Calculated properties

Formula & Symmetry & Functional & Remark & Pockels coefficient r$_{12}$ [pm/V] & Pockels coefficient r$_{63}$ [pm/V] \\
\hline
GaH$_{8}$LiN$_{4}$ & P2$_{1}$ & r2SCAN and r2SCAN+rVV10 & signs depend on the cell's orientation & 0.06 & 0.00 \\